First-principles data

[r2SCAN+rVV10] single Ta adatom on monolayer h-BN under 1.5% of biaxial tension (remark: the program warned about an electronic state; functionals disagree on its spin): nearest-neighbour distance to N at the preferred adsorption site = 2.28 Å, height above the topmost atom of the clean surface at the most stable adsorption site = 2.28 Å, Bader charge in the most favourable adsorption site = 0.31 e, absolute value of the Hirshfeld-projected spin moment on the adatom, most stable site = 4.14 μ_B
[rev-vdW-DF2] a single Sb adatom on bare tetragonal W2N(001), of the β-Mo2N type (remark: the surface is metastable, as it has a lower form): adatom–N bond length (shortest) at the lowest-barrier diffusion transition state = 2.63 Å, height above the topmost atom of the clean surface at the saddle point of the lowest-barrier hop = 2.05 Å, Bader charge at the saddle point of the lowest-barrier hop = -0.16 e, adatom local spin magnetic moment, magnitude, by Hirshfeld analysis at the saddle of the minimum-barrier hop = 0.00 μ_B
[r2SCAN+rVV10] a single Co adatom on Pt(111) with a quarter monolayer of N (remark: the added element's arrangement is assumed): nearest-neighbour distance to N at the preferred adsorption site = 1.85 Å, height above the topmost atom of the clean surface at the most stable adsorption site = 0.81 Å, Bader charge in the most favourable adsorption site = 0.81 e, absolute value of the Hirshfeld-projected spin moment on the adatom, most stable site = 2.26 μ_B